Calculated properties

the GeSi (010) surface in No. 11 (3.9 Å film with H-terminated surfaces) was studied in DFT (PBEsol), where its ionization potential equals 4.96 eV.
Within r2SCAN meta-GGA, La at the Ba position (La_Ba) in BaCa2Mg in No. 12 (substituted fraction x = 1/8) is found to have a lattice constant a of 8.193 Å, a lattice constant b of 8.193 Å, a lattice constant c of 10.76 Å, a mean distance from the doped site to its 4 nearest neighbours of 3.382 Å and a change in volume per atom of -1.840 %.
Rh at the Ge position (Rh_Ge) in spinel GeNi2O4 (substituted fraction x = 1/4) was studied in HSE06 hybrid DFT (remark: doubtful: it includes the strain energy of another functional's geometry), where its substitution energy equals 5.38 eV.
Sc2Se3 in No. 62 was studied in AM05 (remark: doubtful: it includes the strain energy of another functional's geometry), where its formation energy equals -1.70 eV per atom.
Within r2SCAN meta-GGA, Bi2O8SbV in No. 82 is found to have a bulk modulus of 135 GPa.
A neutral Zr monovacancy (V_Zr) in a sheet of S8TiZr3 (36-atom host supercell) was studied in r2SCAN meta-GGA, where its ionization potential equals 6.72 eV.
Within r2SCAN meta-GGA, a neutral Ta monovacancy (V_Ta) (site 1 of 2) in a sheet of MoS10Ta2W2 (30-atom host supercell) is found to have a work function of 5.89 eV.
O at the C position (O_C) (5-fold site) in Al2C5Hf2Ti2 in No. 166 (substituted fraction x = 1/15) was studied in GAM (remark: doubtful: it includes the strain energy of another functional's geometry), where its substitution energy equals -4.26 eV.
Within DFT (PBEsol), Al6Co2Ni2RhRu in No. 25 is found to have a bulk modulus of 190 GPa.
Sb at the Pb position (Sb_Pb) (next to 6 Te) in Pb7S2Te5 in No. 2 (substituted fraction x = 1/14) was studied in HSE06 hybrid DFT (remark: doubtful), where its substitution energy equals 1.48 eV.
Within r2SCAN meta-GGA, N at the C position (N_C) in C2PtTi3 in No. 194 (substituted fraction x = 1/16) is found to have a density of states within about 0.4 eV of the Fermi level of 0.521 states/eV per atom.
Within DFT (PBEsol), AgGaSc2 in No. 123 is found to have a density of states within about 0.4 eV of the Fermi level of 0.764 states/eV per atom.
Co at the Ni position (Co_Ni) in Ni2Si2Zr in No. 139 (substituted fraction x = 1/10) was studied in HSE06 hybrid DFT, where its density of states within about 0.4 eV of the Fermi level equals 0.355 states/eV per atom, its spin polarisation near the Fermi level equals -8.20 %, its net spin moment of the cell equals 2.8 μB and its largest spin moment on one atom equals 1.576 μB.
The (010) surface of Pd5Au in C2/m (8.3 Å film) was studied in HSE12s, where its work function equals 4.62 eV.
Within HSE06 hybrid DFT, Ag3AuPt2 in No. 164 is found to have a density of states within about 0.4 eV of the Fermi level of 0.311 states/eV per atom.
the NiRuY2 (110) surface in No. 225 (9.5 Å slab) was studied in WC (remark: doubtful), where its density of states within about 0.2 eV of the Fermi level equals 0.803 states/eV per atom.
Within r2SCAN meta-GGA, a neutral S antisite on the Te site (S_Te) (next to 4 Hg) in CdHg3S2Te2 in No. 38 (32-atom host supercell) is found to have a mean outward shift of the defect site's first shell of neighbours of -0.202 Å and a largest shift of a host atom of 0.212 Å.
Cu2HgS2SeSiTe in No. 1 was studied in r2SCAN-L, where its calculated band gap equals 0.36 eV.
A neutral Mg monovacancy (V_Mg) in MgPd2Y in No. 123 (32-atom host supercell) was studied in r2SCAN meta-GGA, where its density of states within about 0.4 eV of the Fermi level equals 0.392 states/eV per atom.
Within HSE06 hybrid DFT, a neutral Ca antisite on the Mn site (Ca_Mn) in CaMnO4Sr in No. 107 (28-atom host supercell) is found to have a calculated widest gap near the Fermi level of 1.386 eV, a calculated gap between filled and empty levels of 0.281 eV, a net spin moment of the cell of 1 μB and a largest spin moment on one atom of 2.649 μB.
Within HSE06 hybrid DFT, GeO8SrV2 in No. 12 is found to have a shortest distance between two atoms of 1.637 Å.
Within r2SCAN+SOC, the (001) surface of Mo in Pm-3n (3.1 Å film) is found to have a work function of 4.22 eV. Experimentally, Mo (Im-3m) has a work function of 4.5 eV (single crystal, (001) face, thermionic emission).
The (101) surface of Mn2GeSe4 in I-42m (10.1 Å film) was studied in HSE06 hybrid DFT (remark: not the ground state), where its calculated band gap equals 1.92 eV.
Within PET-OMat-S (machine-learned potential), a neutral interstitial H atom (H_i) in Ca3La2 in No. 166 (35-atom simulation cell, Ca-rich chemical potentials) is found to have a formation energy of -0.74 eV.